HSE06 on r2SCAN geometries run on amorphous In-Ga-Zn oxide (In:Ga:Zn = 5:1:3), Zn atom (bonded to 5 O; 3.86 Å from the defect) at an O vacancy holding two H (charge 0; as two H on metals; the missing O was bonded to 3 In and 1 Ga; nearest metals Ga at 1.9 Å, In at 2.3 Å, In at 2.3 Å, In at 2.4 Å and In at 3.5 Å) (remark: such values missed their lab check; a learned potential made the glass) finished: zinc-67 quadrupolar coupling C_Q = -7.0 MHz
r2SCAN on r2SCAN+rVV10 geometries run on free-standing ZrO₂ slab (parent phase: polar orthorhombic Pca21, orientation: (110), cation layers: 8), polar along c, each face carrying 5 H₂O per 37 Å² surface cell (remark: not checked against measurements; some molecules are loosely bound and turn easily; sensitive to the arrangement of H) finished: magnitude of the vacuum-level offset between the two faces = 0.01 eV
HSE run on O vacancy with 2 added H atoms near the amorphous Al₂O₃/amorphous InGa₃Zn₂O₈ interface, a-Al₂O₃ side of interface 1, d = 1.2 Å (remark: one site in one model; one charge is only metastable; includes a wider rearrangement of the stack; this method missed its lab check) finished: +2/+1 CTL referenced to the VBM of amorphous InGa₃Zn₂O₈ = 4.63 eV
r2SCAN+rVV10 run on zinc blende GaN with Sc on 41.7% of the cation sites, stress-free, one quasi-random Ga28Sc20N48 cell (remark: not checked against measurements) finished: energy relative to the wurtzite-type (B4) structure = 45.1 meV per formula unit
r2SCAN+rVV10//rev-vdW-DF2 run on formation of Si* and Me-amd* from SiN(C(CH₃)(NCH₃))(CH₃)* on the (111) facet of Ir, Me-amd: N,N'-dimethylacetamidinate (remark: the same calculation in rev-vdW-DF2 missed its lab check) finished: intrinsic activation energy of the surface step, from the adsorbed reactant = 0.25 eV
ωB97M-V/SMD//B3LYP-D4 run on the first intermediate in the aqueous cleavage of the Si-N bond of SiF-NH at a corner of the cage Si4(NH)6, whose other corners bear H (a cluster model of silicon nitride) by F⁻, 3 further explicit waters, etchant at 1 mol/L, associative path; at this point: adduct finished: Wiberg bond index of the Si–N bond to the leaving group = 0.58, net atomic charge of the silicon centre from intrinsic atomic orbitals = 1.81 e, IAO partial charge of the leaving nitrogen atom = -1.17 e
LAK ΔSCF on r2SCAN geometries run on non-crystalline In-Zn oxide of metal composition In:Zn = 1:1, In atom (with a share of the trapped electrons; neighbours O at 2.17, 2.18, 2.19, 2.49 and 2.53 Å; nearest metal Zn at 2.98 Å; 1.95 Å from the defect) at an O vacancy (charge 0; the missing O was bonded to 2 In and 2 Zn; nearest metals Zn at 1.6 Å, In at 2.0 Å, Zn at 2.1 Å, In at 2.3 Å and Zn at 3.4 Å) (remark: not checked against measurements; a learned potential made the glass; it may ionize in a larger cell) finished: In 3d core-level shift (CLS) from the mean In binding energy in the pristine film = -0.07 eV
PBE0-D3(BJ)//ωB97X-D3(BJ) run on product complex of the gas-phase silylation Ru(EtCp)(dmpd) + SiH4 → Ru(SiH3)(dmpd) + EtCpH, singlet; EtCpH: 1-ethylcyclopentadiene, dmpd: 2,4-dimethylpentadienyl (remark: not checked against measurements) finished: enthalpy relative to the separated reactants at 298 K = -5.8 kJ/mol